{"formula": "tetragonal AlAuMn", "sg": "P4/mmm", "xc": "r²SCAN", "C_abs/V of a small sphere in water (400–700 nm) [μm²/μm³]": 20, "C_abs/V of a small sphere in water (700–1350 nm) [μm²/μm³]": 5.1}
{"formula": "rhombohedral Ru₄Am₃BiO₁₄", "sg": "R-3m", "xc": "r²SCAN", "bismuth electric field gradient (Vzz) [×10²¹ V/m²]": 0.59, "(Vxx − Vyy)/Vzz at the Bi site": 0.00, "absolute value of the nuclear quadrupole coupling constant of bismuth [MHz]": 6.02, "highest Bi NQR frequency [MHz]": 1.00}
{"formula": "monoclinic IrRh₅V₆", "sg": "C2/m", "xc": "r²SCAN", "44 component of the elastic stiffness tensor in Voigt notation [GPa]": 131, "55 component of the elastic stiffness tensor in Voigt notation [GPa]": 96.1, "66 component of the elastic stiffness tensor in Voigt notation [GPa]": 155, "15 component of the elastic stiffness tensor in Voigt notation [GPa]": -28.0, "25 component of the elastic stiffness tensor in Voigt notation [GPa]": 5.7, "35 component of the elastic stiffness tensor in Voigt notation [GPa]": 3.8}
{"formula": "tetragonal RhRuVGe", "sg": "I-4m2", "xc": "r²SCAN", "V-3d N(EF) per eV per V atom": 1.11, "Ru-4d N(EF) per eV per Ru atom": 0.44, "Rh-4d N(EF) per eV per Rh atom": 0.39, "Ge-4s N(EF) per eV per Ge atom": 0.019, "Ge-4p N(EF) per eV per Ge atom": 0.16}